First-principles data

- HfTe2 in P-3m1, at 4 GPa: PBE+D3(BJ) length of lattice vector a 3.768 angstrom, c-axis lattice parameter 6.339 angstrom, density 9.242 g/cm³, mean NN distance 2.833 angstrom, shortest Hf–X distance (X in the first shell) 2.833 angstrom, longest Hf bond length in the first coordination shell 2.833 angstrom; vs lab value: HfTe2 (octahedral coordination, P-3m1) at ambient pressure: a = 3.949, c = 6.651 Å